formula; space group; system; functional; remark; result
Ca₂Os₃B₅; C2, monoclinic; r2SCAN-optimized geometry with lattice parameters b < c < a; LAK + Boltzmann transport with a constant mean free path; "the same calculation in r2SCAN missed its lab check; the mean Hall coefficient's sign depends on the scattering that is assumed"; direction-averaged ordinary low-field Hall coefficient R_H at 295 K (negative for electrons) -0.331 ×10⁻¹⁰ m³/C
the reaction CH3N(CH3)CH2CH2NCH3* → CH3N(CH3)CH2CH2NCH2* + H* on Ni/Si-terminated NiSi(111); -; -; r2SCAN+rVV10//rev-vdW-DF2; not checked against measurements; reaction energy E_rxn, non-interacting separate adsorbates -0.48 eV